Task: estimate the v2-sregTM result for orthorhombic NbRh5 (Cmmm).
Answer: electronic density of states near the Fermi level (within about 0.2 eV) 0.784 states/eV per atom

Task: estimate the optPBE-vdW result for a (100)-oriented surface of orthorhombic Mg3Au2Zn2 (Cmmm) (10.1 Å film) (remark: doubtful).
Answer: electronic density of states near the Fermi level (within about 0.2 eV) 0.352 states/eV per atom

Task: estimate the GGA-PBEsol result for a (110)-oriented surface of cubic WMn2Al (Fm-3m) (6.2 Å film).
Answer: electronic density of states near the Fermi level (within about 0.2 eV) 0.856 states/eV per atom, spin polarization near the Fermi level -21.21 % and largest on-site spin moment 1.927 μB

Q: What does SG4 give for a (010)-oriented surface of monoclinic Sr3In4Ga2 (C2/m) (9.7 Å film)?
A: The electronic density of states near the Fermi level (within about 0.2 eV) is 0.646 states/eV per atom.

Q: What does optB88-vdW give for the (100) surface of Ba2Mg6In (C2/m) (21.2 Å film) (remark: doubtful)?
A: The electronic density of states near the Fermi level (within about 0.2 eV) is 0.576 states/eV per atom.

Task: estimate the GGA-PBEsol result for cubic VCrRuGa (F-43m) (remark: doubtful).
Answer: electronic density of states near the Fermi level (within about 0.2 eV) 0.740 states/eV per atom, avg. Fermi velocity vF 2.143 10⁵ m/s, spin polarization near the Fermi level -84.19 %, GH 92.75 GPa, Young's modulus E in the Hill approximation 243.3 GPa and elastic stiffness constant C11 296.2 GPa

Task: estimate the GGA-PBEsol result for a slab cut parallel to the (10-10) plane of BaRh2In (about 12 Å thick (on the ordered crystal's own axes), with Co for the outermost Rh).
Answer: electronic density of states near the Fermi level (within about 0.2 eV) 1.149 states/eV per atom, spin polarization near the Fermi level -26.11 % and largest on-site spin moment 1.340 μB

Q: What does r²SCAN give for a slab cut parallel to the (110) plane of HfZrCSi (about 12 Å thick (on the ordered crystal's own axes))?
A: The electronic density of states near the Fermi level (within about 0.2 eV) is 0.197 states/eV per atom.

Task: estimate the HSE06+D3(BJ) result for a free-standing 2D crystal of orthorhombic ordered CrTeBr0.5I0.5 (Pmm2) (1 layer).
Answer: electronic density of states near the Fermi level (within about 0.2 eV) 0.115 states/eV per atom, spin polarization near the Fermi level 75.14 % and largest on-site spin moment 3.334 μB

Q: What does HSE06 give for the (0001) surface of Co3Ga4 (R-3m) (6.4 Å film)?
A: The electronic density of states near the Fermi level (within about 0.2 eV) is 0.420 states/eV per atom.

Task: estimate the GGA-PBEsol result for Ca3PdGa3Ge2 (P-62m).
Answer: electronic density of states near the Fermi level (within about 0.2 eV) 0.309 states/eV per atom, GH 42.81 GPa, Young's modulus E in the Hill approximation 105.7 GPa, elastic stiffness constant C11 105.6 GPa, elastic stiffness constant C12 38.09 GPa and elastic stiffness constant C13 47.23 GPa

Q: What does LDA give for a (111)-oriented surface of cubic Sc3Sn (Pm-3m) (7.7 Å film)?
A: The electronic density of states near the Fermi level (within about 0.2 eV) is 1.766 states/eV per atom.